DFT results

## Al1 N1, complex formed by Al-site Y and Al-site Si, charge 0, spin 1/2, about C1 symmetry, nucleus: Al with 4 N at 1.88 to 1.90 Å, 5.28 Å from the atom with the most spin
HSE06 results
remark: the isotropic part lacks core polarization
principal ²⁷Al hyperfine value (smallest in size): 24.9 MHz
principal ²⁷Al hyperfine value (middle in size): 24.9 MHz
principal ²⁷Al hyperfine value (largest in size): 27.9 MHz

## O3 adsorbed on bare GaP(110), coverage 0.80 per nm², reacted: split into O (on Ga and P), PO (with P from the surface, on Ga) and O (on Ga), 2 O-O bonds opened
RPBE-D3//r2SCAN+rVV10 results
remark: the same calculation in r2SCAN+rVV10 missed its lab check
reactive adsorption energy from the gas (negative if exothermic): -9.64 eV

## Hf1 O4 Zr1 [P-1, No. 2], Hf-site Co, chemically ordered alloy
r2SCAN results
distance from the Co atom to its nearest neighbour, O (charge -3): 2.04 Å
displacement of the Co atom from the lattice site (charge -3): 0.43 Å

## β-Ga2O3 [C2/m], S on O's site next to Zn on Ga's site, charge -1, on the O site with 3 Ga at 1.84 to 1.94 Å and the Ga site with 4 O at 1.84 to 1.87 Å, atom: S with 1 Zn at 2.21 Å, 2 Ga at 2.25 Å and 4 O at 2.85 to 2.86 Å, part of the defect
PBEsol ΔSCF on r2SCAN geometries results
remark: such values missed their lab check, which had only other elements
core-level S 2p binding-energy shift (relative to S on O's site at charge 0): -0.71 eV

## one adsorbed Si atom on an Al(111) substrate
transition-state theory on r2SCAN+rVV10 results
remark: this method missed its lab check on barriers; the prefactor is assumed, and may be tenfold off; only a scale, as the barrier is under 3 kT
rate per path of hopping in the easiest direction (25 °C): 7e+11 s⁻¹
rate per path of hopping in the easiest direction (250 °C): 3.1e+12 s⁻¹
rate per path of hopping in the easiest direction (400 °C): 5.3e+12 s⁻¹

## short-circuited TiN(111)/Hf0.5Zr0.5O2(001)/TiN(111) capacitor with a polar Pca2_1 film and Ti-terminated electrodes, 8 cation planes thick, ordered alloy, rock-salt TiN strained to fit the film, abrupt single-domain model, polarization counted from cubic fluorite, with 1/2 N added for each outermost cation at its top interface
RPBE on r2SCAN+rVV10 geometries results
remark: not checked against measurements; a band edge is near the Fermi level in r2SCAN+rVV10, so carriers may spill into the film; electrons in the film probably pin an interface's barrier; such voltages were far off in lab checks, mostly with the wrong sign
built-in voltage (top electron barrier minus bottom, at zero displacement field): 0.14 V

## pristine (101) facet of anatase TiO2, C atom (bonded to 3 H and N; one of 6 alike) of intact adsorbed SiH(NMe2)3, θ = 0.86 nm⁻²
r2SCAN on r2SCAN+rVV10 geometries results
remark: at best metastable, as a reacted form is lower
Bader charge of C (ground state): 0.27 e
Bader charge of C (with the core hole, counting its charge): -0.84 e
adsorbate's gain of Bader electrons with the core hole (which overstates the charge transfer): 0.14
range of the initial-state C 1s shifts over the like atoms (highest less lowest): 0.42 eV

## In-Ga-Zn oxide (amorphous, 3:1:1 metal atomic ratio), O atom (neighbours Ga at 1.87 Å (which has 5 O), In at 2.03 Å (5 O), In at 2.03 Å (6 O)), undefected host, quenched structure no. 7, broadening width 1 eV, energies corrected to reproduce the experimental peak in ZnO
r2SCAN with half a core hole results
remark: not checked against measurements; a learned potential made the glass
peak cross-section of the O K-edge absorption (1st of 4 peaks): 0.86 Mb
peak cross-section of the O K-edge absorption (2nd of 4 peaks): 0.65 Mb
peak cross-section of the O K-edge absorption (3rd of 4 peaks): 1.12 Mb
peak cross-section of the O K-edge absorption (4th of 4 peaks): 0.46 Mb